Computed values

- Co (Fm-3m), Ta on Co's site: PBEsol (remark: the same calculation in RPBE missed its lab check) Ω_rel 5.1 Å3, dE_f/dε for biaxial strain in the (111) plane, tension positive -112 meV/%, strain coefficient of the formation energy for uniaxial stress along [100], tension positive -21 meV/%
- w-AlN, Co_i: r²SCAN with HSE06 band edges (remark: a lower state may be missing; less sure for a partly filled d or f shell; the host's gap may be too narrow) (+1/0) defect level above the top of the valence band 4.14 eV, (+1/0) defect level below the bottom of the conduction band 1.46 eV, (0/-1) defect level above the top of the valence band 4.63 eV, (0/-1) defect level below the bottom of the conduction band 0.97 eV
- amorphous phase of InGaZnO4 (270 K/ps quench), Ga atom (bonded to 4 O; 3.37 Å from the defect) at interstitial H (charge -1; as a hydroxyl; nearest metals Zn at 2.3 Å, In at 2.5 Å, In at 2.6 Å, In at 2.7 Å and In at 2.9 Å): r2SCAN (remark: such values missed their lab check; a learned potential made the glass; metals trap two of the electrons, and in HSE06 such forms are almost never as stable as charge +1) ⁷¹Ga quadrupole coupling C_Q (eQV_zz/h) 11.9 MHz, η_Q 0.61
- an O vacancy near the interface of amorphous SiO2 on amorphous InGaZnO4 (model 2), 3.0 Å into the amorphous SiO2 from interface 2, at a site bonded to 2 Si, Fermi level at the VBM of amorphous InGaZnO4, against O2 molecules: HSE06 (remark: one site in one model; a nearby site is lower; a lower state of another sort isn't counted; not checked against measurements) formation energy (q = 0) 5.24 eV
- the Σ3 (22-1)/(001)[1-10] asymmetric tilt grain boundary in rock-salt ZrN: r²SCAN + Landauer transport (remark: this method missed its lab check on pure metals' clean boundaries; a lower structure may exist; may not be converged) resistance-area product 2.08 fΩ m², mean electron reflectance with the (22-1) grain as the incident side 70.9 %, mean electron reflectance with the (001) grain as the incident side 68.2 %, areal Landauer conductance 0.3352 ×10¹⁵ S/m²
- clean Mo(110) vs. β-Si3N4(0001) bearing 6.0 OH/nm² and 6.0 NH/nm², initial uptake of MoCl5 after the inhibitor pyridine (100 Pa; a layer with a one-molecule gap in each cell wherever it stays), precursor at 10 Pa: transition-state theory on rev-vdW-DF2//r²SCAN+rVV10 (no better than guessing on published processes) (remark: this method missed its lab check on sticking probabilities; first steps on ideal surfaces, not a film's selectivity; the slab has a lower form; this approach missed its lab check on selectivity; uptake on Mo(110) may be too high; uptake on hydroxylated Si3N4 may be too high) log10 of the uptake rate on Mo(110) over that on hydroxylated Si3N4 at 250 °C 6.5, log10 of the uptake rate on Mo(110) over that on hydroxylated Si3N4 at 400 °C 5.9
- SiH3(NMe2) adsorbed on hydroxylated β-Ga2O3(010), with 5.8 terminal OH and 5.8 bridging OH per nm², coverage 0.73 per nm², intact: ωB97M-V//r²SCAN+rVV10 (remark: not checked against measurements) ΔE_ads (negative means binding) -0.75 eV
- alpha-quartz GeO2 (P3121, trigonal), W_Ge: HSE06 zero-phonon energy for hole capture at a centre of charge +1 3.36 eV, Franck–Condon relaxation energy on hole trapping by the +1 charge state 1.43 eV, average phonon energy for hole capture in charge state +1 79 meV, lower bound on the HR factor for hole capture at charge +1 18.1, classical barrier ΔE_b for non-radiative hole capture in the +1 charge state 0.65 eV, E_em (radiative h⁺ capture, initial charge +1) 1.93 eV
- Na2CdPb (F-43m), r2SCAN structure: r2SCAN ⟨v_F⟩ 8.32 ×10⁵ m/s
- 4H-SiC, W_Si, 4H polytype, charge 0, spin 1, on the quasi-cubic site of Si, about C3v symmetry, nucleus: Si with 4 C at 1.87 to 1.91 Å, 3.03 Å from the atom with the most spin, mean of 3 alike: HSE06 (remark: the isotropic part lacks core polarization) ²⁹Si principal hyperfine coupling constant (smallest in magnitude) -32.8 MHz, ²⁹Si A-tensor principal component of second-largest magnitude -33.3 MHz, ²⁹Si HF tensor principal value A_ii (largest in magnitude) -37.5 MHz
- Mo(110), with half a layer of O in threefold hollows (2×1), inhibitor layer of butanethiol (bound by BuSH → C4H9S* + ½ H2), 1.82 nm² cell, 0.6 molecules per nm²: r²SCAN+rVV10 work function (WF) 4.67 eV
- amorphous SiO2 with 4.1 OH/nm², reaction [C2H3O2]* + Hf(NEtMe)4 → NEtMe* + [C2H3O2]Hf(NEtMe)3 (Hf(NEtMe)4 = tetrakis(ethylmethylamido)hafnium) at a full inhibitor layer of acetic acid (bound by AcOH + OH* → C2H3O2* + H2O; 3.4 per nm²), less one molecule per cell,, 1.45 nm² cell, gas at 10 Pa: transition-state theory on HSE06-D3(BJ)//r²SCAN+rVV10 (remark: not checked against measurements; from a constrained structure, not a true saddle; one patch of a glass that a learned potential made; the slab has a lower form; with estimated vibrations) log10 of the net rate per site in s⁻¹ at 150 °C, ignoring competing reactions -7.2, log10 of the net rate per site in s⁻¹ at 250 °C, ignoring competing reactions -7.4, log10 of the net rate per site in s⁻¹ at 350 °C, ignoring competing reactions -7.4
- a-In–Ga–Zn–O with cation ratio In:Ga:Zn = 1:2:1, O atom (of a hydroxyl; neighbours Ga at 2.03 Å (which has 5 O), Ga at 2.05 Å (5 O), Zn at 2.22 Å (5 O); H at 0.981 Å; 0.98 Å from the defect) at interstitial H (charge +1; as a hydroxyl; nearest metals Ga at 2.4 Å, Ga at 2.4 Å, Zn at 2.4 Å, Ga at 2.7 Å and Zn at 2.9 Å): r2SCAN (remark: such values missed their lab check; a learned potential made the glass) ¹⁷O quadrupole coupling constant (C_Q) -5.18 MHz, η_Q 0.74
- C-type Sc2O3, B_O: r2SCAN number of unpaired electrons in the -3 charge state 0.0
- amorphous Al2O3, reaction Al-O + HF → Al-F + H-O of one molecule with one Al-O bond, lowest found in a search over such bonds: PBE0-D3(BJ) on r²SCAN+rVV10 geometries (remark: the same calculation in r2SCAN+rVV10 missed its lab check on reaction energies; a learned potential made the glass; the search is unsure in glasses with a metal; the attacked bond doesn't fully break) energy of reaction from the separated gas molecule and glass, negative when energetically favored -1.41 eV
- adsorbate-free Si(001)-(2x1), band of the scissor of SbH2 bonded to Si (one mode per cell) at the reacting site after the step SbH3(g) → SbH2* + H* (at the two atoms of one dimer (bare Si and bare Si)), 2.4 nm² cell: PBEsol (remark: not checked against measurements; the product may have lower forms) infrared intensity per cell for polarization perpendicular to the surface 0.2 km/mol